Simulation summary

At the r²SCAN level, interstitially incorporated V in amorphous Ti42C17N41 (geometry-optimized from the largest cavities, site average) (remark: a learned potential made the glass) shows a Bader charge of V at its equilibrium site of 1.44 e, a Bader volume of V at its equilibrium site of 9.8 Å3, an on-site magnetic moment of vanadium in its relaxed configuration of 1.20 μ_B and a minimum interatomic distance to V at its resting site of 2.01 Å.
At the r2SCAN (VASP) level, V on Si's site at the stacking fault (4,1) on (0001) in SiC (space group P63mc) (4H polytype, Zhdanov numbers counted towards the Si face, charge +1) shows a Bader charge of V at the site nearest the fault plane of 1.7 e, a d_min(V–C) at the site closest to the fault plane of 1.920 Å, a distance of the V atom from its nominal position when occupying the site nearest the fault plane of 0.00 Å, a net atomic charge of V from Bader analysis, far from the fault of 1.7 e, a distance from V to its nearest C neighbor in the bulk-like region far from the fault of 1.922 Å and an off-center displacement of V far from the fault of 0.04 Å.
At the r²SCAN level, V replacing Ta at the coherent twin interface with (112) twin plane in tantalum (space group Im-3m, no. 229) (with an in-plane translation away from the ideal structure) shows a Bader charge of V at the site nearest the fault plane of 0.41 e, a nearest-neighbor distance of V on the site nearest the fault plane of 2.764 Å, a net atomic charge of V from Bader analysis, far from the fault of 0.41 e, a shortest interatomic distance to V at a site far from the fault of 2.825 Å and a relaxation volume far from the fault of -3.3 Å3.
At the r2SCAN+rVV10 level, isolated V atom on substrate-free 1H-WS2 single layer with a through-thickness S divacancy, one S atom missing from each face at the same lateral site (at its adsorption site) shows a Bader effective charge of V, positive for electron loss of 0.89 e, a Hirshfeld atomic spin moment, V of 1.38 μ_B, a net magnetic moment (spin) of 1 μ_B and a shortest V-W distance of 2.54 Å.
According to r2SCAN+rVV10, one V atom on free-standing monolayer h-BN with a 21.8° tilt boundary of pentagons and heptagons, with B-B bonds (where it lands from below) has a Bader effective charge of V, positive for electron loss of 0.43 e, a Hirshfeld atomic spin moment, V of 4.08 μ_B, a net magnetic moment (spin) of 5 μ_B, a shortest V-N distance of 2.29 Å and a shortest V-B distance of 2.35 Å.
At the r2SCAN+rVV10 level, single V atom on freestanding 1H-MoS2 monolayer with one S vacancy in the top S layer (adsorption from the upper side, relaxed) shows a Bader effective charge of V, positive for electron loss of 0.96 e, a Hirshfeld atomic spin moment, V of 1.86 μ_B, a net magnetic moment (spin) of 1 μ_B, a shortest V-Mo distance of 2.57 Å and a shortest V-S distance of 2.61 Å.
According to r2SCAN+rVV10, a single V atom on freestanding graphene with a four-atom vacancy (one C atom and its three neighbours missing) (at its adsorption site) has a Bader effective charge of V, positive for electron loss of 1.37 e, a Hirshfeld atomic spin moment, V of 2.05 μ_B, a net magnetic moment (spin) of 1 μ_B and a shortest V-C distance of 1.97 Å.